When AuBrCl (P2₁/m, No. 11) is calculated with rVV10, the enthalpy of formation is -0.35 eV per atom.

We ran PBEsol on AlAu₂Cu₉ (P3̄m1, No. 164) and found that its enthalpy of formation is -0.08 eV per atom.

We ran RPA@r2SCAN on AgBCuGaO₄ (I4̄, No. 82) and found that its enthalpy of formation is -1.52 eV per atom.

We ran r2SCAN on Pb5Se4Te (R3m) and found that its enthalpy of formation is -0.51 eV per atom.

We ran PBEsol on BaMgAuGa2 (Imm2) and found that its enthalpy of formation is -0.53 eV per atom.

We ran WC on AgSe₂Y (C2/m, No. 12) (remark: doubtful: it includes the strain energy of another functional's geometry) and found that its enthalpy of formation is -1.20 eV per atom.

We ran LDA on PtNi2Co3 (P4/mmm) (remark: doubtful: it includes the strain energy of another functional's geometry) and found that its enthalpy of formation is 0.08 eV per atom.

When Cd₂SSe (I4₁/amd, No. 141) is calculated with PBEsol, the enthalpy of formation is -0.51 eV per atom.

We ran AM05 on C₄GeSn₅ (Imm2, No. 44) and found that its enthalpy of formation is 0.79 eV per atom.

We ran PBEsol on Pd3PtS4 (Fmmm) and found that its enthalpy of formation is -0.42 eV per atom.

When F₆LiRb₂Sc (Fm3̄m, No. 225) is calculated with LDA, the enthalpy of formation is -3.56 eV per atom.

We ran PBEsol on HfMo₂TaW₄ (P4̄m2, No. 115) and found that its enthalpy of formation is -0.07 eV per atom.

We ran PBEsol on Ir₇NiTa₄ (C2/m, No. 12) and found that its enthalpy of formation is -0.60 eV per atom.

When AlCo₃CuW (I4/mmm, No. 139) is calculated with WC (remark: doubtful: it includes the strain energy of another functional's geometry), the enthalpy of formation is -0.12 eV per atom.

We ran AM05 on BiMn₂ (P4/nmm, No. 129) (remark: not the ground state) and found that its enthalpy of formation is 0.40 eV per atom.

When CHf₂Mg (R3m, No. 160) is calculated with MACE-MPA-0 (machine-learned potential), the enthalpy of formation is -0.51 eV per atom.